DFT results

According to TASK, interstitial C near the interface of nitrided SiO2 on 4H-SiC(11-20) (7.3 Å into the 4H-SiC from interface 2, bonded to 1 C + 2 Si at charge +2, bonded to 1 C + 3 Si at charge -2) (remark: one site in one model; the same calculation in HSE06 missed its lab check) has an ε(+2/+1) − E_VBM, 4H-SiC of 0.78 eV, an ε(+1/0) − E_VBM, 4H-SiC of 1.27 eV, an ε(0/-1) − E_VBM, 4H-SiC of 2.25 eV and an ε(-1/-2) − E_VBM, 4H-SiC of 2.51 eV.